GGA-PBE predicts that Sn5Ge (tin germanide) [Cm, No. 8] (+3.6% biaxial strain parallel to (010)) (remark: doubtful) has an electronic DOS in a window of about ±0.4 eV centered on the Fermi energy of 0.155 states/eV per atom.

LDA gives intermetallic Pd2NiCd [Pmm2, No. 25] (spins antiparallel between neighbouring (001) planes) (remark: doubtful) an electronic DOS in a window of about ±0.4 eV centered on the Fermi energy of 0.937 states/eV per atom.

AM05 gives intermetallic MnGa6 [Cmcm, No. 63] an electronic DOS in a window of about ±0.4 eV centered on the Fermi energy of 0.339 states/eV per atom.

GGA-PBEsol predicts that lacunar spinel Mo4AlS8 [F-43m, No. 216] has an electronic DOS in a window of about ±0.4 eV centered on the Fermi energy of 0.520 states/eV per atom.